First-principles data

Pt2Ni2CuRu3 [I4mm, No. 107]; MACE-MPA-0 (machine-learned potential); bulk modulus K: 225 GPa
Pt4S6TeSe [Cm]; rev-vdW-DF2; density of states within about 0.4 eV of the Fermi energy: 0.231 states/eV per atom; alloy formation enthalpy from the Pm parent compounds Pt2S3Se and Pt2S3Te: 1.929 meV atom⁻¹
R-diniobium pentoxide(010) surface, 7.6 Å film; HSE06 hybrid DFT; computed energy band gap: 4.11 eV; vs experimental value: bulk Nb2O5 (phase not stated): band gap 3.4 eV (approximate)
BaSrFe2Rh2P4 [C222, No. 21]; DFT (PBEsol); volume per atom: 17.7 Å³/atom
Sr2Au3CuGa4 [C222, No. 21], mercury incorporated on the gallium sublattice (site 1 of 3), 1 in 12; DFT (PBEsol); substitution energy: 0.44 eV
TiV(001) surface [P4/nmm, No. 129], 6.4 Å film; HSE06 hybrid DFT (remark: doubtful: it includes the strain energy of another functional's geometry); surface energy per unit area: 1.41 J/m2
Ru2CoPtAl4 [Cmmm, No. 65]; PBEsol+DMFT; maximum dynamically screened moment of a d shell in the paramagnetic state: 0.230 μ_B; largest equal-time local magnetic moment of any d shell: 1.360 μ_B
Pd4AuZn5 [P4/mmm, No. 123], neutral vacant zinc site (site 1 of 3), 40-atom cell; DFT (PBEsol); density of states within about 0.4 eV of the Fermi energy: 0.261 states/eV per atom
Mg2Cd3S3Se2 [Cm, No. 8], phosphorus incorporated on the sulfur sublattice (next to 1 Cd and 3 Mg), 1 in 9; DFT (PBEsol); substitution energy: 3.08 eV
Pb4Sn4Se2Te3S3 [Pm, No. 6]; vdW-DF3-opt2 (remark: doubtful: it includes the strain energy of another functional's geometry); alloy formation enthalpy from the R3m parent compounds Pb2Sn2SeTe3 and Pb2Sn2SeS3: 41.73 meV atom⁻¹
In5Sn2(001) surface [C2/m, No. 12], 22.1 Å film; DFT (PBEsol); average nearest-neighbor distance: 3.212 Å; slab thickness between the outermost nuclei: 20.63 Å; minimum interatomic distance: 3.144 Å
Ga3Al2NP4(010) surface [Cm, No. 8], 5.6 Å film; HSE06 hybrid DFT; average nearest-neighbor distance: 2.152 Å; slab thickness between the outermost nuclei: 4.296 Å; minimum interatomic distance: 1.801 Å
IrCuZnGa [I-4m2, No. 119]; DFT (PBEsol); bulk modulus K: 188 GPa
Ca2MgPd4Sb3 [P-4m2, No. 115], neutral vacant palladium site (site 1 of 3), 30-atom cell, from the pure elements; DFT (PBEsol); defect formation energy: 1.07 eV
Cd4Hg2SeSTe4 [C222, No. 21]; SG4; G_H: 13.56 GPa; VRH Young's modulus: 36.99 GPa; highest Γ-point phonon frequency of the simulation cell: 243.2 cm-1; ν_VRH: 0.364; polycrystalline longitudinal sound velocity: 3.133 km s⁻¹; transverse sound velocity v_t of the polycrystalline aggregate: 1.450 km s⁻¹
CdSn5O6 [P1, No. 1], lead incorporated on the tin sublattice (site 3 of 5), 1 in 15; HISS; computed largest energy gap near the Fermi level: 1.215 eV; computed occupied-unoccupied gap: 1.215 eV
AuCoO2 [R-3m], (11-20) surface, 10.0 Å film; r2SCAN meta-GGA; surface energy per unit area: 1.36 J/m2
AgCu4Bi [F-43m, No. 216]; DFT-LDA (remark: doubtful); density of states within about 0.4 eV of the Fermi energy: 0.231 states/eV per atom
iron(II) diphosphate [P21/c, No. 14], neutral vacant oxygen site (site 1 of 4), 44-atom cell, from the pure elements; HSE06 hybrid DFT (remark: doubtful: it includes the strain energy of another functional's geometry); defect formation energy: 3.98 eV
Ag4GaSn [C2/m]; optPBE-vdW; density of states within about 0.4 eV of the Fermi energy: 0.296 states/eV per atom
PdAuIn2(110) surface [Fm-3m, No. 225], 7.0 Å film; DFT (PBEsol); vacuum work function: 4.54 eV
Cu2ZnGeTe4 [I-42m, No. 121], tin incorporated on the copper sublattice, 1 in 8; r2SCAN meta-GGA; lattice parameter a: 6.124 Å; c-axis length: 12.13 Å; average of the 4 shortest interatomic distances from the doping site: 2.924 Å; lattice volume change on a per-atom basis: 4.491 %
Hf4InGaN2 [P-6m2], (11-20) surface, 4.8 Å film; HISS; computed energy band gap: 0.00 eV
TaFe2Al [P4/mmm], neutral Al vacancy, 32-atom cell; r2SCAN meta-GGA; mean outward displacement of first-shell atoms from the defect site: 0.021 Å; maximum host-atom displacement: 0.070 Å